formula & space group & system & theory & remark & result \\
\hline
zinc-blende AlP & - & carbon at an interstitial site (C$_{\mathrm{i}}$) & DFT-r2SCAN & the spin is unsure; a lower state may be missing & local moment on the C atom (charge 0, in its PAW sphere) 0.46 μB; local moment on the C atom (charge -1, in its PAW sphere) 0.09 μB \\
(0001)-oriented α-Al$_2$O$_3$ with a hydroxylated surface (15.3 bridging OH sites/nm²) & - & band of the bend of OH bonded to two Al (the 4th highest in wavenumber of 4 such; one mode per cell) at the reacting site before the step O-H* + SiMe3Cl → O-SiMe3* + HCl, simulation cell of 1.4 nm² & DFT-PBEsol & not checked against measurements; less sure, as it couples to atoms that were held & infrared intensity (per cell, field normal to the surface) 6.3 km/mol \\
hydroxylated wurtzite ZnO(0001), with 5.6 bridging OH per nm² & - & reaction O-H* + AlCl3 → O-AlCl2* + HCl (first ligand exchange), 1.08 nm² cell & HSE06-D3(BJ)//r²SCAN+rVV10 & not checked against measurements; the polar slab has an unscreened field & reaction energy (from the separated reactants to the separated products) -2.40 eV; reaction energy (from the separated reactants to the separated products, at the best site found) -2.44 eV; reaction energy (from the separated reactants to the adsorbed products, before desorption) -2.90 eV; desorption energy of the gaseous product 0.50 eV \\
amorphous InGaZnO$_4$ with 6.9 OH groups/nm² & - & F atom (no bond to the surface; accepting an H bond from O) of reacted NF3 (split into FNO (with O from the slab, with no bond to the surface), F (on Ga and Zn) and F (on Ga)), coverage = 0.86/nm2 & r²SCAN ΔSCF on r²SCAN+rVV10 geometries & its lab check passed, but had no case like this; one small patch, and a learned potential made the glass; the surface is metastable, as it has a lower form; other products may be lower; less sure, as electrons probably drifted into a level that the hole pulls down & core-level F 1s binding energy (from the vacuum level of the adsorbate-free surface, calibrated to one measured line) 689.24 eV \\
Cl⁻ formation via the gas-phase ion-pair process ICl + e → Cl⁻ + I⁺ + e & - & - & ωB97M-V//ωB97X-D3(BJ) & not checked against measurements & thermochemical threshold energy at 0 K 8.78 eV \\
Ir & Fm-3m & free-standing 1.16 nm thick (100) film, 6 atomic layers, with 6.7 H atoms/nm² adsorbed in an ordered layer on the top face, 300 K, current along [011], by projection on atomic spheres & DFT-r2SCAN & - & share of the ballistic conductance (layer 6 from the top) 19.7 % \\
diamond cubic Si & Fd-3m & Pd on Si's site next to interstitial H, net spin 1 μB at charge 0 and 0 μB at charge -1 & HISS & the spin is unsure; a lower electronic state was found; such values missed their lab check & vertical emission energy if radiative (electron capture at charge 0) 0.19 eV; vertical photoionization energy (electron release from charge -1) 0.62 eV; vertical emission energy if radiative (hole capture at charge -1) 0.80 eV; vertical photoionization energy (hole release from charge 0) 1.23 eV \\
a-SiO$_2$ after densification & - & one HF molecule, at one supercell's bottleneck, ringed by 10 Si and 10 O atoms and centred 1.87 Å from the nearest atom of the empty host, with a closest H–O contact of 1.58 Å & r²SCAN on r²SCAN+rVV10 geometries & not checked against measurements; the glass is a bond-switching model & barrier to permeation (highest point of the easiest path through the glass, relative to the free gas) 0.87 eV; barrier to diffusion (highest point of the easiest path through the glass, relative to the lowest site) 1.23 eV \\
gaseous Mo(OH)2 & - & name: dihydroxomolybdenum & ωB97M-V//ωB97X-D3(BJ) & - & change in the cation's energy on relaxing from the neutral's geometry -0.81 eV; change in the anion's energy on relaxing from the neutral's geometry -0.12 eV \\
transition state in the aqueous cleavage of the Si-Si bond of SiH(SiH3)2-SiH3 (a cluster model of silicon) by HF & - & 3 further explicit waters, etchant at 1 mol/L, direct path with no adduct; at this point: Si-F forms, Si-Si breaks and 3 H transfers & ωB97M-V/SMD//B3LYP-D4 & - & Si-Si Wiberg bond order (bond to the leaving group) 0.10; intrinsic atomic orbital charge on the central Si 0.69 e; intrinsic atomic orbital charge on the leaving Si -0.10 e; Si-F Wiberg bond order (forming bond) 0.56 \\
Cu2O(100) with 5.6 bridging OH per nm² (a model of copper's native oxide) & - & reaction RuCp2 → C10H9Ru* + H* (by C-H scission; RuCp2 = bis(cyclopentadienyl)ruthenium), 1.43 nm² cell & rev-vdW-DF2//r²SCAN+rVV10 & r2SCAN+rVV10 missed its lab check on barriers; a higher saddle may lie on the way & activation barrier (from the adsorbed state) 1.56 eV; transition-state energy (relative to the separated reactants) 0.90 eV \\
GaN(0001) with 75% NH$_2$ and 25% NH$_3$ on the top-layer Ga sites & - & surface N atom (bonded to 3 H and Ga; donating 3 H bonds to N; level with the surface's top heavy atom; one of 3 alike) & r²SCAN ΔSCF on r²SCAN+rVV10 geometries & its lab check passed, but had no case like this; the slab has an unscreened polarization field & core-level N 1s binding energy (from the vacuum level, calibrated to one measured line) 403.77 eV; final-state (screening) part of the N 1s shift (relative to the substrate's own line) 1.60 eV \\
CoSi2 & Fm-3m & W migration by the vacancy mechanism, on Co's site, paired with a vacancy of Co, rich limits set by the pure elements or spontaneous vacancies, ignoring other compounds & RPBE on r²SCAN geometries & the same calculation in r2SCAN missed its lab check; an upper bound; a lower path may be missing; diffusion in real samples may be far faster & activation energy of diffusion with equilibrium vacancies (Co-rich) 3.48 eV; activation energy of diffusion with equilibrium vacancies (Si-rich) 2.24 eV \\
monoclinic ZrO2 & P21/c & Ca on Zr's site, net spin 1 μB at charge -1 and 0 μB at charge -2 & DD-r²SCAN & one charge is never the lowest (negative U); from an extrapolated curve; such barriers missed their lab check, and real ones can be far lower & Marcus capture barrier (electron capture at charge -1) 2.19 eV \\
Mo & Im$\bar{3}$m & isolated 0.73 nm thick (111) slab, 8-atomic-layer slab, ordered F adsorption on the top side at a coverage of 5.8 × 10¹⁴ atoms/cm², conduction along [1$\bar{2}$1] at 300 K & PBEsol on rescaled r²SCAN geometries & not checked against measurements & ballistic conductance per width 5.78 G₀/nm; ballistic conductance per cross-sectional area 0.620 ×10¹⁵ S/m²; ratio to the bulk's ballistic conductance per area 0.485; ratio to the bulk's conductivity (at the same constant relaxation time) 0.150; ratio to the clean film's ballistic conductance (along the same crystal direction) 0.811 \\
formation of SiF$_2$(NHSiH$_3$)(OP(O)(OH)$_2$) and SiH$_3$(NH$_2$) from SiF$_2$(NHSiH$_3$)$_2$ and H$_3$PO$_4$ in water & - & un-ionized molecules at 1 M in pure water, without explicit solvation & LC-ωPBE-D3(BJ)/SMD//B3LYP-D4 & checked against only a few measurements & Gibbs energy of reaction at 25 °C -15.2 kJ/mol \\
gas-phase dissociative ionization e⁻ + Al(vinyl)2 → Al(vinyl)⁺ + C2H3 + 2 e⁻ & - & - & CCSD(T)//ωB97X-D3(BJ) & not checked against measurements & thermochemical threshold energy at 0 K 10.12 eV \\
[ReO$_3$F(OH)]- in aqueous media & - & distorted trigonal bipyramidal, singlet & B3LYP-D4/C-PCM with no outer waters & - & highest harmonic wavenumber 3743 cm-1 \\
freestanding (100)-oriented monoclinic Hf$_{0.5}$Zr$_{0.5}$O$_2$ (P21/c) thin film with a thickness of 2 cation layers & - & alternating Hf and Zr planes, bare surfaces & LDA on r²SCAN+rVV10 geometries & not checked against measurements & surface energy (mean of both faces) 1.79 J/m²; energy relative to the bulk monoclinic (P21/c) phase 1529.3 meV per cation; magnitude of the difference between its faces' vacuum levels 0.00 eV \\
Ni substituting for one Pd atom at a depth of 2.3 Å in Pd(111) & - & - & BEEF-vdW on rescaled rev-vdW-DF2 geometries & the same calculation in rev-vdW-DF2 missed its lab check on pure metals; magnetic, but relaxed without spin & substitution energy (Ni taken from ferromagnetic solid Ni, Pd returned to solid Pd) 0.15 eV \\
neutral Sb atom interacting with a neutral La atom in vacuum & - & vs. E$_{cm}$, classical scattering on the repulsive part of V(r), lowest state found & scalar-relativistic MP2 & not checked against measurements; less sure, as one determinant describes the pair poorly & momentum-transfer cross section (at 1000 eV) 2.15 Å²; momentum-transfer cross section (at 3000 eV) 1.14 Å² \\
single Co atom on freestanding pristine monolayer InSe & - & - & rev-vdW-DF2 on r²SCAN+rVV10 geometries & the same calculation in r2SCAN+rVV10 missed its lab check & binding energy (at its deepest site, against the free atom, positive if bound) 3.36 eV; energy relative to the free atom (at the transition state for passing through) -2.26 eV \\
romarchite (SnO) & - & potassium atom occupying a tin lattice site (K$_{\mathrm{Sn}}$), growth conditions chosen to minimise the dopant's formation energy, chemical potentials of -1.5 eV (K) and 0 eV (Sn) referenced to the elements & r²SCAN+rVV10 with HSE06 band edges + a hydrogenic model with r²SCAN's band mass & an unsure finite-size correction; not converged with the cell's size; not checked against measurements & formation energy with Fermi level at valence band top (charge 0) 0.51 eV \\
intermediate in the aqueous cleavage of the Si-N bond of Si(NHSiH3)(NH2)2-NH2 (a cluster model of silicon nitride) by HF2⁻ & - & 3 further explicit waters, etchant at 1 mol/L, associative path; at this point: adduct & ωB97M-V/SMD//B3LYP-D4 & - & Si-N Wiberg bond order (bond to the leaving group) 0.42; intrinsic atomic orbital charge on the central Si 1.76 e; intrinsic atomic orbital charge on the leaving N -0.78 e; Si-F Wiberg bond order (new bond) 0.46 \\
dissociation of adsorbed N₂H₄ into 2 adsorbed NH₂ on Ru(0001) at a Cp precoverage of 1.9 nm⁻² & - & cell cross-section 1.59 nm^2 & rev-vdW-DF2 & this method missed its lab check on clean surfaces' barriers; the clean surface's cell may differ in width & energy of the transition state less that on the clean surface, both relative to the gas 0.47 eV \\
AlN & - & phosphorus atom occupying an aluminum lattice site (P$_{\mathrm{Al}}$) & DFT-HSE06 & the host's gap may be too narrow & transition level above valence band (+2/0) 4.00 eV; transition level below conduction band (+2/0) 1.59 eV; transition level above valence band (0/-2) 4.71 eV; transition level below conduction band (0/-2) 0.89 eV \\
polar orthorhombic (Pca21) Hf0.5Zr0.5O2 with Si on 6.25% of the cation sites & - & clamped to the polar phase's (111) plane at 0% biaxial strain, in its own lowest orientation, one quasi-random Hf15Zr15Si2O64 cell & r²SCAN+rVV10 & - & mean Bader charge of Si 3.30 e; mean Bader charge of Hf 2.73 e; mean Bader charge of Zr 2.69 e; mean Bader charge of O -1.37 e \\
w-AlN:La with La at 8.33% of cation sites & - & (0001) film, equibiaxial strain +2%, one SQS realization (Al$_{44}$La$_4$N$_{48}$), single polarization domain & DFT-PBEsol & not checked against measurements & piezoelectric constant e33 2.06 C/m²; piezoelectric constant e31 -0.54 C/m²; piezoelectric constant e15 -0.32 C/m²; piezoelectric constant e31,f of a clamped film -1.35 C/m² \\
amorphous HfO$_2$ with 6.7 OH/nm² & - & H2 adsorbed on a full inhibitor layer of butanethiol (bound by BuSH + OH* → C4H9S* + H2O; 3.3 per nm²), 1.19 nm² surface unit cell, gas-phase pressure of 10 Pa & transition-state theory on rev-vdW-DF2//r²SCAN+rVV10 & r2SCAN+rVV10 missed its lab check on layers' densities and losses; one patch of a glass that a learned potential made & log10 of the equilibrium fractional coverage by the intact molecule, ignoring reactions (250 °C) -8.1 \\
(111) face of bare silver & - & ordered monolayer of the phosphonic acid C12H27O3P (R-PO(OH)2 → RPO3H* + ½ H2, R = dodecyl), molecular coverage 4.63 nm⁻², 1 per periodic cell & rev-vdW-DF2 & not checked against measurements & reaction energy per molecule (from the uncoated surface and the gas, negative if favourable) -1.96 eV; reaction energy per area (from the uncoated surface and the gas, negative if favourable) -9.1 eV/nm²; work function of the uncoated surface 4.77 eV \\
adsorbed Mo cluster of size n = 2 on Cu(111) & - & most stable cluster geometry obtained, surface reaction not included & DFT-PBEsol & the same calculation in r2SCAN+rVV10 missed its lab check & binding energy per atom against isolated adatoms (positive if bound) 1.72 eV; energy to detach one atom as an isolated adatom 3.44 eV; energy per atom relative to the bulk metal 2.53 eV; binding energy per atom against free atoms (positive if bound) 4.59 eV \\
ZrSi$_2$ & Cmcm & Si_Zr–V_Zr defect complex & DFT-PBEsol & not checked against measurements & binding energy (positive if they attract) (Zr vacancy and Si on Zr's site) -0.04 eV \\